Computed values

Task: estimate the DFT-PBE result for a (010) slab of TiMo intermetallic (Cmmm) (film 11.7 angstroms in thickness).
Answer: mean nearest-neighbour (NN) spacing 2.677 Å, distance between the top and bottom atomic planes of the slab 9.329 Å and minimum distance between any two atoms 2.674 Å

Q: What does PBE+D3(BJ) give for an isolated sheet of tin molybdenum sulfide (SnMoS4) (Cm) (1-layer slab)?
A: The DOS within ~0.2 eV of EF is 0.362 states/eV per atom.